Computed values

Ca2NpO4 (Pbam, no. 55)
functional: r2SCAN
electron density of states mass: 8.9 m_e
effective density of conduction states at 300 K: 6.7e+20 per cm³
distance to the next conduction band of its spin: 0.00 eV
hole mass: 21 m_e
hole density of states mass: 18 m_e
effective density of valence states at 300 K: 2e+21 per cm³

Ca3IrO6 (P21/c, no. 14)
functional: r2SCAN
electron density of states mass: 2.3 m_e
effective density of conduction states at 300 K: 8.6e+19 per cm³
distance to the next conduction band of its spin: 0.21 eV
hole mass: 3.9 m_e
hole density of states mass: 3.5 m_e
effective density of valence states at 300 K: 1.6e+20 per cm³